{"formula": "Mn substituting for Mo at the (112)[1-10] symmetric tilt grain boundary in C11b MoSi2", "case": "2.44 solute atoms per nm²", "xc": "DFT-r2SCAN", "minimum Mn–Si separation [Å]": 2.38, "QTAIM (Bader) atomic charge of the Mn solute [e]": 0.20, "segregation-induced normal expansion of the grain boundary, relative to the undecorated boundary [Å]": -0.03}